DFT results

r²SCAN run on GeC (germanium carbide) in P-6m2, -3% biaxial strain in the (0001) plane finished: unit-cell edge length a = 3.124 Å, unit-cell edge length c = 10.88 Å, density ρ = 6.115 g cm⁻³, nearest-neighbor distance averaged over all atoms = 1.855 Å, shortest bond length from C to its first coordination sphere = 1.599 Å, maximum distance from C to its first-shell neighbors = 1.965 Å
SevenNet-l3i5 (machine-learned potential) run on RbSrCaO6I in R3 finished: shear modulus (VRH average) = 29.79 GPa, Young's modulus (Voigt–Reuss–Hill average) = 75.83 GPa, Γ-point frequency of the computational cell's topmost phonon branch = 676.6 cm⁻¹, mixing enthalpy with respect to R-3 RbSr2O6I and R-3 RbCa2O6I = 9.720 meV/atom, Hill-averaged Poisson ratio = 0.273, speed of sound (longitudinal, polycrystalline) = 4.697 km s⁻¹